Calculated properties

Cd3TeO6 (space group P21/c) | HSE06, of the electrons alone, at long wavelengths | birefringence: 0.027 | refractive index n: 2.031
MgHgTe₂ (space group R3m) | HSEsol, of the electrons alone, at long wavelengths | birefringence: 0.154 | refractive index n: 2.788
PbGa₂O₅ (space group Cmcm) | r2SCANh, of the electrons alone, at long wavelengths | birefringence: 0.169 | refractive index n: 2.067
La₂ZrO₅ (space group Pnma) | HSE06, of the electrons alone, at long wavelengths | birefringence: 0.022 | refractive index n: 1.996
BaTi₄O₉ (space group Pmmn) | r2SCANh, of the electrons alone, at long wavelengths | birefringence: 0.063 | refractive index n: 2.209 [lab value: refractive index 2.44 (orthorhombic, at 589 nm, greatest principal value)]
Mg₂Nb₂VO₈ (space group C2/c) | HSE06, on the structure from r2SCAN+U, of the electrons alone, at long wavelengths | birefringence: 0.077 | refractive index n: 2.137
Bi₄ZnO₉ (space group P2/c) | r2SCAN, of the electrons alone, at long wavelengths | birefringence: 0.120 | refractive index n: 2.471
In2TeO6 (space group P321) | r2SCAN, of the electrons alone, at long wavelengths | birefringence: 0.050 | refractive index n: 2.003